Computed values

At the r2SCAN+rVV10 level, Ag substituting for Ca in CaZnO2 (Pnma) (1 in 8) shows a total magnetic moment per cell of 1 μ_B and a largest atomic spin magnetic moment of 0.361 μ_B.